{"compound": "RhBO3", "space_group": "R-3c", "method": "DFT (PBEsol)", "elastic constant C33 [GPa]": 246.2, "elastic constant C44 [GPa]": 131.7, "Poisson's ratio (Hill average)": 0.288, "longitudinal speed of sound in a polycrystal [km/s]": 8.007, "transverse speed of sound in a polycrystal [km/s]": 4.366, "elastic Debye temperature [K]": 700.2}
{"compound": "RbLiPtF6", "space_group": "P312", "method": "DFT (r2SCAN)", "elastic constant C33 [GPa]": 48.21, "elastic constant C44 [GPa]": 14.26, "Poisson's ratio (Hill average)": 0.315, "longitudinal speed of sound in a polycrystal [km/s]": 3.160, "transverse speed of sound in a polycrystal [km/s]": 1.643, "elastic Debye temperature [K]": 215.2}
{"compound": "Nb4Co3", "space_group": "P6/mmm", "method": "DFT (r2SCAN)", "elastic constant C33 [GPa]": 426.6, "elastic constant C44 [GPa]": 82.02, "Poisson's ratio (Hill average)": 0.279, "longitudinal speed of sound in a polycrystal [km/s]": 6.420, "transverse speed of sound in a polycrystal [km/s]": 3.552, "elastic Debye temperature [K]": 484.2}
{"compound": "LaIrSiP", "space_group": "P4/nmm", "method": "DFT (PBEsol)", "elastic constant C33 [GPa]": 200.3, "elastic constant C44 [GPa]": 43.26, "Poisson's ratio (Hill average)": 0.265, "longitudinal speed of sound in a polycrystal [km/s]": 4.990, "transverse speed of sound in a polycrystal [km/s]": 2.823, "elastic Debye temperature [K]": 347.8}
{"compound": "1T-Sc2CCl2", "space_group": "P-3m1", "method": "rVV10", "elastic constant C33 [GPa]": 53.68, "elastic constant C44 [GPa]": 8.72, "Poisson's ratio (Hill average)": 0.270}
{"compound": "Na2H4InO4Cl", "space_group": "P4/nmm", "method": "DFT (PBEsol)", "elastic constant C33 [GPa]": 38.54, "elastic constant C44 [GPa]": 19.40, "Poisson's ratio (Hill average)": 0.318, "longitudinal speed of sound in a polycrystal [km/s]": 4.131, "transverse speed of sound in a polycrystal [km/s]": 2.134, "elastic Debye temperature [K]": 301.5}
{"compound": "Nb2Rh2InSb", "space_group": "I-42d", "method": "hybrid DFT (HSE06)", "elastic constant C33 [GPa]": 265.9, "elastic constant C44 [GPa]": 73.78, "Poisson's ratio (Hill average)": 0.319, "longitudinal speed of sound in a polycrystal [km/s]": 5.473, "transverse speed of sound in a polycrystal [km/s]": 2.821, "elastic Debye temperature [K]": 351.1}
{"compound": "MgCdMn2Te4", "space_group": "R3m", "method": "DFT (r2SCAN)", "remark": "not the ground state", "elastic constant C33 [GPa]": 63.72, "elastic constant C44 [GPa]": 11.50, "largest spin moment on one atom [μB]": 4.619, "Poisson's ratio (Hill average)": 0.353, "longitudinal speed of sound in a polycrystal [km/s]": 3.513, "transverse speed of sound in a polycrystal [km/s]": 1.676}